Computed values

Cs2Ga2As2O in C2/m; mTASK (remark: doubtful); hole mass (harmonic mean over directions) 0.588 m_e
Zr3PbO8 in C222; HSE06 (remark: doubtful); hole mass (harmonic mean over directions) 2.153 m_e
Sr2NiI6 in C2/m; r2SCAN+rVV10; hole mass (harmonic mean over directions) 1.148 m_e; largest spin moment on one atom 1.488 μB
RbNaNb2O6 in Pm; LDA (remark: doubtful: the cell's symmetry or starting geometry may have kept it from a lower structure); hole mass (harmonic mean over directions) 1.512 m_e
CdZnSi2SbP3 in P1; PBEsol; hole mass (harmonic mean over directions) 0.219 m_e; shear modulus (Hill average) 40.10 GPa; Young's modulus (Hill average) 102.3 GPa; highest zone-centre vibration of the computed cell 466.1 cm⁻¹; energy of mixing from CdZnSi2P4 and CdZnSi2Sb4 in the I-4 structure 36.31 meV/atom; Poisson's ratio (Hill average) 0.275
HfSi2GeO8 in Immm; LDA; hole mass (harmonic mean over directions) 1.508 m_e
BiAuTe2 in R-3m; OFR2 (remark: doubtful); hole mass (harmonic mean over directions) 0.600 m_e
KNO3 in R3m; r2SCAN (remark: doubtful); hole mass (harmonic mean over directions) 3.475 m_e
Cu2HgCl3I in P1; GFN1-xTB (tight binding) (remark: doubtful); hole mass (harmonic mean over directions) 4.801 m_e
BaMgS2O8 in R-3; PBEsol (remark: doubtful); hole mass (harmonic mean over directions) 2.798 m_e
CsK3Au2P2 in Pm; PBEsol; hole mass (harmonic mean over directions) 2.400 m_e; shear modulus (Hill average) 8.69 GPa; Young's modulus (Hill average) 23.11 GPa; Poisson's ratio (Hill average) 0.330; longitudinal speed of sound in a polycrystal 2.607 km/s
Pb5ZnS3Se3 in R3; PBEsol; hole mass (harmonic mean over directions) 0.367 m_e
Ba3Ti2O7 in I4/mmm; r2SCAN (remark: doubtful); hole mass (harmonic mean over directions) 5.254 m_e
HgZn4Te5 in I-4m2; LDA; hole mass (harmonic mean over directions) 0.097 m_e
Rb2KIrCl6 in I4/m; r2SCAN (remark: doubtful); hole mass (harmonic mean over directions) 5.455 m_e
In2Te5 in C2/m; r2SCAN+D3(BJ) (remark: doubtful); hole mass (harmonic mean over directions) 0.304 m_e
Rb2CaCdF6 in Fm-3m; r2SCAN (remark: doubtful); hole mass (harmonic mean over directions) 1.623 m_e
GaAl2Te3 in C2/m; rVV10; hole mass (harmonic mean over directions) 0.312 m_e; shear modulus (Hill average) 13.76 GPa; Young's modulus (Hill average) 34.64 GPa; Poisson's ratio (Hill average) 0.259
BaCaY4O8 in F-43m; PBEsol; hole mass (harmonic mean over directions) 1.737 m_e; shear modulus (Hill average) 39.34 GPa; Young's modulus (Hill average) 106.0 GPa; highest zone-centre vibration of the computed cell 571.4 cm⁻¹; energy of mixing from BaY2O4 and CaY2O4 in the Fd-3m structure 9.900 meV/atom; Poisson's ratio (Hill average) 0.347
BeCdZn2Se4 in Pmm2; r2SCAN; hole mass (harmonic mean over directions) 0.319 m_e
Ag2CdSiSe3Te in Cm; SOGGA (remark: doubtful: the gap is so narrow that the bands may be inverted); hole mass (harmonic mean over directions) 0.148 m_e
Tl3OCl in C2/m; r2SCAN; hole mass (harmonic mean over directions) 0.299 m_e
SrMgS2O8 in R-3; r2SCAN+D3(BJ) (remark: doubtful); hole mass (harmonic mean over directions) 3.194 m_e
LuScCu2O4 in P-3m1; EV93 (remark: doubtful); hole mass (harmonic mean over directions) 5.681 m_e